First-principles data

An O atom (bonded to 3 In and 1 Ga; 3.65 Å from the defect) at interstitial H (charge +1; as a hydroxyl; nearest metals In at 2.7 Å, In at 2.7 Å, In at 2.8 Å, In at 3.2 Å and Ga at 3.4 Å) in amorphous indium gallium zinc oxide with an atomic ratio of In:Ga:Zn = 2:1:1 was studied in HSE06 on r²SCAN geometries (remark: such values missed their lab check; a learned potential made the glass), where its oxygen-17 quadrupolar coupling C_Q equals 2.06 MHz.
An O atom (bonded to 3 In and 1 Zn at 1.92 to 2.20 Å) in amorphous In-Ga-Zn oxide (In:Ga:Zn = 10:1:1) (defect-free, quenched sample 4) was studied in HSE06 on r²SCAN geometries (remark: such values missed their lab check; a learned potential made the glass), where its oxygen-17 quadrupolar coupling C_Q equals -2.22 MHz.
adsorbed SiCl3F on the Ni-terminated (100) surface of δ-Ni2Si (axis convention b < a < c) was studied in rev-vdW-DF2 (remark: this method missed its lab check), where its adsorption energy E_ads (negative = bound) equals -0.89 eV and its formation energy referenced to gas-phase HF, SiH4, HCl and H2 equals -4.52 eV.
tantalum selenide (Ta2Se) in P4/nmm (r²SCAN geometry) was studied in r²SCAN + Boltzmann transport with a constant relaxation time (remark: this method missed its lab check on Hall coefficients for a constant mean free path; without dispersion, so weakly bound layers or chains may lie too far apart; the mean Hall coefficient's sign depends on the scattering that is assumed; so anisotropic that a polycrystal's value can lie far from the mean), where its low-field Hall coefficient R0 for H ∥ a at T = 295 K equals 1.57 ×10⁻¹⁰ m³/C, its low-field ordinary RH (295 K, H ∥ c) equals 4.99 ×10⁻¹⁰ m³/C and its ordinary ⟨RH⟩ (295 K, B → 0, orientation average) equals 2.71 ×10⁻¹⁰ m³/C.
Within r²SCAN ΔSCF, a Ga atom (neighbours O at 1.83, 1.87, 1.89, 1.89 and 2.21 Å; nearest metal In at 2.82 Å) in a-In-Ga-O (cation ratio In:Ga = 3:1) (undefected host, quenched structure no. 4) (remark: not checked against measurements; a learned potential made the glass) is found to have a ΔEB(Ga 2p) with respect to the pristine-film Ga average of 0.04 eV.
the reaction cyclo[C(CH2CH3)CH2CH2CH2CH]* → cyclo[C(CH2CH3)CH2CH2CHCH]* + H* on Rh(211) was studied in rev-vdW-DF2, where its length of the breaking C-H bond in the transition state equals 1.48 Å, its imaginary frequency of the transition state (magnitude, rigid slab) equals 826 cm^-1, its transition-state net Bader charge of the adsorbate equals -0.02 e and its ZPE difference between transition state and initial state equals -0.13 eV.
Within r²SCAN on HSE06 geometries, a Ti_Hf center in m-hafnium(IV) oxide (charge -1, spin 1/2, about C1 symmetry, nucleus: O with 1 Ti at 2.03 Å and 2 Hf at 2.03 to 2.09 Å, 2.03 Å from the atom with the most spin) is found to have a quadrupolar coupling constant χ of oxygen-17 of -1.02 MHz and a Voronoi spin population of the atom of 0.013 electrons.
the reaction Al(CH3)(Cp)* → Al(CH3)* + (Cp)* on Al/Ni-terminated NiAl(110) was studied in harmonic transition-state theory on optB88-vdW//rev-vdW-DF2 (remark: the same calculation in rev-vdW-DF2 missed its lab check on barriers; the saddle is mainly another motion than the bond's breaking), where its log10 kf(200 °C) in s⁻¹ equals 8.6, its log10 kf(300 °C) in s⁻¹ equals 9.1, its log10 kf(400 °C) in s⁻¹ equals 9.5 and its log10 of the reverse reaction rate per site in s⁻¹ at unit coverages and 300 °C equals 9.9.